compound, space group, case, theory, remark, result
trigonal Cu2O4SnZn, P-3m1, -, PBEsol, -, volume 13.0 Å³/atom
ordered W0.5Mo0.5S2, -, "two-dimensional (2D) nanosheet, +4% biaxial strain in its plane", LDA, -, electron affinity 4.82 eV
rhombohedral N8PbSi5, R-3m, -, MACE-MPA-0+D3(BJ) (machine-learned potential), -, lowest optical phonon at the zone centre (negative if imaginary) 133.8 cm⁻¹
rhombohedral Cd2Ge2I3N3, R3, -, SevenNet-0 (machine-learned potential), without LO-TO splitting, top optical phonon 589 cm-1
orthorhombic Si4TaTi3, Pmmm, +1% uniaxial strain along [001], PBEsol, -, volume 14.5 Å³/atom
orthorhombic HfSe4Sn, Cmmm, -, PBE, -, energy of formation -0.65 eV/atom
monoclinic O8TiV3, Cm, -3.6% biaxial strain in the (001) plane, r2SCAN, -, net moment 0.25 μB/atom
rhombohedral GeS4Sb2, R-3m, -, r2SCAN+rVV10, -, energy of formation -0.13 eV/atom
orthorhombic ordered W0.25Mo0.75Te2, Pmm2, -, HSE06@PBE, -, theoretical band gap 1.12 eV
hexagonal Co3MoRu3W, P-6m2, at 5 GPa, PBE, -, density of states within about 0.2 eV of the Fermi level 0.794 states/eV per atom
cubic LaLi2Pb, Fm-3m, -, PBEsol, -, density of states within about 0.2 eV of the Fermi level 0.384 states/eV per atom; mean Fermi velocity 5.942 10⁵ m/s; shear modulus (Hill average) 29.60 GPa; Young's modulus (Hill average) 72.03 GPa; elastic constant C11 82.77 GPa; elastic constant C12 22.15 GPa
rhombohedral B4In3LaO12, R32, -, SevenNet-l3i5 (machine-learned potential), -, volume 11.9 Å³/atom
cubic barium aluminum niobate, Fm-3m, -, RPBE, -, lowest optical phonon at the zone centre (negative if imaginary) 132.8 cm⁻¹
TiSi2C3, P3m1, -1.5% biaxial strain in the (0001) plane, mBJ, -, theoretical smallest direct gap 1.463 eV
monoclinic HfO8Ti2V, Pm, +1.6% uniaxial strain along [100], LDA, -, net moment 0.08 μB/atom
rhombohedral GaInO6Zn3, R3m, +1.2% uniaxial strain along [1-100], PET-OMat-S+D3(BJ) (machine-learned potential), -, volume 12.1 Å³/atom